DFT results

| crystal | system | theory | remark | result |
|---|---|---|---|---|
| clean TiN(100) | reaction [C6H6N]* + Si2Cl6 → Cl* + [C6H6N]Si(SiCl3)Cl2 at a full inhibitor layer of aniline (bound by aniline → C6H6N* + ½ H2; 4.5 per nm²), 1.78 nm² slab cell, gas phase at 10 Pa | transition-state theory on optB88-vdW//r²SCAN+rVV10 | not checked against measurements; a higher saddle may lie on the way; with estimated vibrations | decadic logarithm of the reaction probability per incident molecule at 400 °C -21.7 |
| bare Pt(111) | reaction [C4H9S]* + MoCl5 → Cl* + [C4H9S]MoCl4 at a full inhibitor layer of butanethiol (bound by BuSH → C4H9S* + ½ H2; 5.4 per nm²), 1.67 nm² cell, gas at 10 Pa | transition-state theory on optB88-vdW//r²SCAN+rVV10 | not checked against measurements; a lower path may exist; each molecule is taken to wait as the bound ion; from a constrained structure, not a true saddle; the top may be a constrained point on the way into the layer; with estimated vibrations | decadic logarithm of the reaction probability per incident molecule at 400 °C -13.9 |
| Cl/Si(100)-(2×1) at one Cl per dimer atom | reaction Mo(PhEt)2 → Mo(PhEt)* + PhEt (Mo(PhEt)2 = bis(ethylbenzene)molybdenum), 1.18 nm² slab cell, gas phase at 10 Pa | transition-state theory on optB88-vdW//r²SCAN+rVV10 | r2SCAN+rVV10 missed its lab check on sticking probabilities; a lower path may exist; a structure isn't fully relaxed; from a constrained structure, not a true saddle; its electronic state is in doubt; with estimated vibrations | decadic logarithm of the reaction probability per incident molecule at 250 °C -15.7 |
| amorphous MoO3 with an OH density of 4.1 nm⁻², as a model of native Mo oxide | reaction O-H* + Ru(EtCp)2 → O-Ru(EtCp)* + EtCpH (Ru(EtCp)2 = bis(ethylcyclopentadienyl)ruthenium) at a full inhibitor layer of pyridine (bound by pyridine → C5H4N* + H*; 2.0 per nm²), 1.46 nm² slab cell, gas phase at 10 Pa | transition-state theory on optB88-vdW//r²SCAN+rVV10 | not checked against measurements; a higher saddle may lie on the way; no saddle was found; one patch of a glass that a learned potential made; the products lie above the transition state; with estimated vibrations | decadic logarithm of the reaction probability per incident molecule at 250 °C -9.0 |
| amorphous Al2O3 with 7.2 OH per nm² | reaction Ru(PhEt)(Et-chd) → Ru(PhEt)* + Et-chd (Ru(PhEt)(Et-chd) = (1-ethyl-1,4-cyclohexadiene)(ethylbenzene)ruthenium), 1.11 nm² cell, gas at 10 Pa | transition-state theory on rev-vdW-DF2//r²SCAN+rVV10 | this method missed its lab check on sticking probabilities; a lower path may exist; an upper limit; from a constrained structure, not a true saddle; one patch of a glass that a learned potential made; the slab has a lower form; with estimated vibrations | decadic logarithm of the reaction probability per incident molecule at 250 °C -21.2 |
| bare W(110) | reaction [C4H9S]* + TaCl5 → Cl* + [C4H9S]TaCl4 at a full inhibitor layer of butanethiol (bound by BuSH → C4H9S* + ½ H2; 6.1 per nm²), less one molecule per cell,, 1.48 nm² cell, gas at 10 Pa | transition-state theory on rev-vdW-DF2//r²SCAN+rVV10 | not checked against measurements; from a constrained structure, not a true saddle; other bonds change too; the reference layer relaxed to a lower form; the top may be a constrained point on the way into the layer; with estimated vibrations | decadic logarithm of the reaction probability per incident molecule at 400 °C -8.3 |
| OH-terminated amorphous HfO2 (6.7 OH nm⁻²) | reaction [C4H9S]* + Y(MeCp)3 → MeCp* + [C4H9S]Y(MeCp)2 (Y(MeCp)3 = tris(methylcyclopentadienyl)yttrium) at a full inhibitor layer of butanethiol (bound by BuSH + OH* → C4H9S* + H2O; 3.3 per nm²), 1.19 nm² slab cell, gas phase at 10 Pa | transition-state theory on ωB97M-V//r²SCAN+rVV10 | not checked against measurements; from a constrained structure, not a true saddle; one patch of a glass that a learned potential made; with estimated vibrations | decadic logarithm of the reaction probability per incident molecule at 250 °C -9.1 |
| OH-terminated amorphous SiO2 (4.1 OH nm⁻²) | reaction [C4H10O3P]* + Mo(PhEt)2 → [C4H10O3P]Mo(PhEt)* + PhEt (Mo(PhEt)2 = bis(ethylbenzene)molybdenum) at a full inhibitor layer of butylphosphonic acid (bound by BuPO3H2 + OH* → PC4H10O3* + H2O; 3.4 per nm²), less one molecule per cell,, 1.45 nm² slab cell, gas phase at 10 Pa | transition-state theory on optB88-vdW//r²SCAN+rVV10 | not checked against measurements; no saddle was found; one patch of a glass that a learned potential made; the products lie above the transition state; the slab has a lower form; with estimated vibrations | decadic logarithm of the reaction probability per incident molecule at 250 °C -21.5 |
| bare Cu(110) | reaction MoO2Cl2 → MoO2Cl* + Cl* at a full inhibitor layer of aniline (bound by aniline → C6H6N* + ½ H2; 3.7 per nm²), less one molecule per cell,, 1.08 nm² cell, gas at 10 Pa | transition-state theory on rev-vdW-DF2//r²SCAN+rVV10 | not checked against measurements; an upper limit; with estimated vibrations | decadic logarithm of the reaction probability per incident molecule at 400 °C -0.7 |
| clean TiC(100) | reaction [C4H9S]* + Ru(EtCp)2 → EtCp* + [C4H9S]Ru(EtCp) (Ru(EtCp)2 = bis(ethylcyclopentadienyl)ruthenium) at a full inhibitor layer of butanethiol (bound by BuSH → C4H9S* + H*; 2.5 per nm²), less one molecule per cell,, 1.21 nm² slab cell, gas phase at 10 Pa | transition-state theory on rev-vdW-DF2//r²SCAN+rVV10 | not checked against measurements; no saddle was found; the products lie above the transition state; with estimated vibrations | decadic logarithm of the reaction probability per incident molecule at 250 °C -19.8 |
| a-Si3N4 slab terminated by NH2 (4.3 nm⁻²) and NH (4.3 nm⁻²) | reaction [C5H7O2]* + Ru(cymene)(chd) → [C5H7O2]Ru(cymene)* + chd (Ru(cymene)(chd) = (1,3-cyclohexadiene)(p-cymene)ruthenium) at a full inhibitor layer of acetylacetone (enol) (bound by Hacac + NH2* → C5H7O2* + NH3; 3.4 per nm²), less one molecule per cell,, 1.16 nm² slab cell, gas phase at 10 Pa | transition-state theory on HSE06-D3(BJ)//r²SCAN+rVV10 | not checked against measurements; from a constrained structure, not a true saddle; its edge-sharing tetrahedra may be unusually reactive; one patch of a glass that a learned potential made; the products lie above the transition state; the slab has a lower form; with estimated vibrations | decadic logarithm of the reaction probability per incident molecule at 250 °C -25.6 |
| hydroxylated (-111) surface of monoclinic ZrO2, with 4.5 bridging OH groups per nm² | reaction [C2H5O]* + MoCl5 → Cl* + [C2H5O]MoCl4 at a full inhibitor layer of ethanol (bound by EtOH + OH* → C2H5O* + H2O; 4.5 per nm²), less one molecule per cell,, 1.33 nm² slab cell, gas phase at 10 Pa | transition-state theory on HSE06-D3(BJ)//r²SCAN+rVV10 | not checked against measurements; no saddle was found; the products lie above the transition state; with estimated vibrations | decadic logarithm of the reaction probability per incident molecule at 400 °C 0.0 |
| OH-terminated amorphous TiO2 (4.1 OH nm⁻²) | reaction Mo(C6H6)2 → Mo(C6H6)* + C6H6, 1.46 nm² slab cell, gas phase at 10 Pa | transition-state theory on r²SCAN+rVV10 | this method missed its lab check on sticking probabilities; a lower path may exist; a spin crossing wasn't calculated; a structure isn't fully relaxed; one patch of a glass that a learned potential made; the saddle covers only part of the step; the saddle may be that of another motion | decadic logarithm of the reaction probability per incident molecule at 250 °C -2.4 |
| bare WC(0001) with an outermost W layer | reaction MoCl5 → MoCl4* + Cl* at a full inhibitor layer of (dimethylamino)trimethylsilane (bound by SiMe3(NMe2) → SiC4H12N* + CH3*; 1.1 per nm²), 0.88 nm² slab cell, gas phase at 10 Pa | transition-state theory on r²SCAN+rVV10 | not checked against measurements; an upper limit; with estimated vibrations | decadic logarithm of the reaction probability per incident molecule at 400 °C 0.0 |
| wurtzite-structure (B4) CoO(0001) with 5.7 bridging OH per nm², standing in for the native oxide of cobalt | reaction OH* + EtOH → OEt* + H2O (EtOH = ethanol), 1.40 nm² slab cell, gas phase at 10 Pa | transition-state theory on r²SCAN+rVV10 | this method missed its lab check on sticking probabilities; an upper limit; no saddle was found | decadic logarithm of the reaction probability per incident molecule at 250 °C 0.0 |
| bare NiSi(010), in the setting Pnma, whose b is the shortest axis | reaction Hf(NMe2)4 → C8H23HfN4* + H* (by C-H scission; Hf(NMe2)4 = tetrakis(dimethylamido)hafnium) at a full inhibitor layer of butanethiol (bound by BuSH → C4H9S* + H*; 4.4 per nm²), 1.13 nm² cell, gas at 10 Pa | transition-state theory on optB88-vdW//r²SCAN+rVV10 | not checked against measurements; the slab has a lower form; with estimated vibrations | decadic logarithm of the reaction probability per incident molecule at 250 °C -27.8 |
| amorphous Ta2O5 with 4.7 OH per nm², carrying the product of O-H* + Ru(acac)3 → O-Ru(acac)2* + Hacac | reaction Ru(acac)2* + H2 → RuH(acac)* + Hacac, 1.27 nm² cell, gas at 10 Pa | transition-state theory on rev-vdW-DF2//r²SCAN+rVV10 | not checked against measurements; a higher saddle may lie on the way; a structure isn't fully relaxed; an unconfirmed saddle; from a constrained structure, not a true saddle; one patch of a glass that a learned potential made; the slab has a lower form | decadic logarithm of the reaction probability per incident molecule at 250 °C -10.8 |
| hydroxylated wz-ZnO(0001) slab with a bridging OH surface density of 5.6 nm⁻² | reaction [C6H5N]H* + MoCl5 → [C6H5N]MoCl4* + HCl at a full inhibitor layer of aniline (bound by aniline + OH* → C6H6N* + H2O; 4.9 per nm²), 1.44 nm² slab cell, gas phase at 10 Pa | transition-state theory on r²SCAN+rVV10 | not checked against measurements; from a constrained structure, not a true saddle; the polar slab has an unscreened field; with estimated vibrations | decadic logarithm of the reaction probability per incident molecule at 400 °C -29.1 |
| bare Mo(110) surface | reaction MoCl5 → MoCl4* + Cl* at a full inhibitor layer of (dimethylamino)dimethyl(3,3,3-trifluoropropyl)silane (bound by SiMe2(C2H4CF3)(NMe2) → SiC7H15NF3* + ½ H2; 2.0 per nm²), less one molecule per cell,, 1.54 nm² slab cell, gas phase at 10 Pa | transition-state theory on optB88-vdW//r²SCAN+rVV10 | not checked against measurements; an upper limit; with estimated vibrations | decadic logarithm of the reaction probability per incident molecule at 400 °C 0.0 |
| distorted bare cubic TaN(100) surface | reaction Ru(acac)3 → Ru(acac)2* + acac* (Ru(acac)3 = tris(acetylacetonato)ruthenium), 1.54 nm² slab cell, gas phase at 10 Pa | transition-state theory on r²SCAN+rVV10 | this method missed its lab check on sticking probabilities; a structure isn't fully relaxed; from a constrained structure, not a true saddle; the ideal slab's distortion is peculiar to this cell; with estimated vibrations | decadic logarithm of the reaction probability per incident molecule at 250 °C 0.0 |
| bare Co(0001) surface | reaction [C3H9O3Si]* + MoCl5 → Cl* + [C3H9O3Si]MoCl4* at a full inhibitor layer of trimethoxy(propyl)silane (bound by Si(nPr)(OMe)3 → SiC6H15O3* + ½ H2; 1.4 per nm²), less one molecule per cell,, 1.47 nm² slab cell, gas phase at 10 Pa | transition-state theory on rev-vdW-DF2//r²SCAN+rVV10 | not checked against measurements; a higher saddle may lie on the way; an upper limit; with estimated vibrations | decadic logarithm of the reaction probability per incident molecule at 400 °C 0.0 |
| bare Ru(0001) surface | reaction Ru(EtCp)2 → C14H17Ru* + H* (by C-H scission; Ru(EtCp)2 = bis(ethylcyclopentadienyl)ruthenium) at a full inhibitor layer of (dimethylamino)dimethyl(3,3,3-trifluoropropyl)silane (bound by SiMe2(C2H4CF3)(NMe2) → SiC7H15NF3* + ½ H2; 1.9 per nm²), 1.57 nm² slab cell, gas phase at 10 Pa | transition-state theory on r²SCAN+rVV10 | not checked against measurements; an unconfirmed saddle; may include the layer's own decomposition; other bonds change too; the inhibitors move aside, over an unknown barrier; the true top may be higher; with estimated vibrations | decadic logarithm of the reaction probability per incident molecule at 250 °C 0.0 |